DFT results

Task: estimate the DFT (r2SCAN) result for the recoil ejection of AlF from the surface of non-crystalline Al2O3 with OH, rearranged, then with 3.6 fluorine per nm² replacing OH (whole-group outward normal kick of AlF (shared ligands counted), surface bonds 4 Al-O + 1 F-Al, Al depth 2.39 Å below the highest atom, 1.11 nm² cell at 0 K) (remark: a learned potential made the glass).
Answer: mean length of its Al–O bonds with the surface prior to the kick 1.83 Å, r(F–Al) of the bond to the substrate prior to the kick 1.77 Å, r(Al–F) within the group, before the kick 1.93 Å, net charge of the group from Bader analysis before the impulse 1.62 e, QTAIM charge of the kicked Al atom prior to the kick 2.50 e and mean Bader charge ⟨q_Al⟩ of its bonding partners before the recoil 2.51 e